Crystal  Case  Method  Remark  Result
(0001) surface of β-Si3N4 with OH and NH coverages of 6.0 and 6.0 nm⁻²  Ta atom (in C10H31N5Ta, which has no bond to the surface; bonded to 5 N) of reacted Ta(NMe2)5 (turned into C10H31N5Ta (with H from the slab, with no bond to the surface)), coverage 0.67 per nm²  r²SCAN+rVV10  the surface is metastable, as it has a lower form; other products may be lower  shortest Ta–N bond length 1.94 Å; largest bond length d(Ta–N) 2.32 Å; height relative to the topmost heavy atom of the surface before adsorption 4.0 Å
bare θ-TaN(0001), ending in Ta  surface Ta atom (bonded to 3 N, and to Ru of the adsorbate; level with the adsorbate-free surface's top heavy atom; one of 3 alike) beside reacted RuO4 (split into Ru (on Ta) and 4 × O (on Ta)), coverage 1.12 per nm²  r²SCAN+rVV10  the surface is metastable, as it has a lower form; other products may be lower  shortest Ta–N bond length 2.23 Å; largest bond length d(Ta–N) 2.25 Å; tantalum–ruthenium bond distance to the adsorbate 2.49 Å
Si(100)-p(2×2) (clean, buckled dimers)  Ta atom (bonded to 4 N, and to Si of the surface) of intact adsorbed Ta(NtBu)(NEt2)3, coverage 0.42 per nm²  r²SCAN+rVV10  at best metastable, as a reacted form is lower  shortest Ta–N bond length 1.76 Å; largest bond length d(Ta–N) 2.35 Å; bond length between adsorbate Ta and surface Si 2.92 Å; height relative to the topmost heavy atom of the surface before adsorption 2.1 Å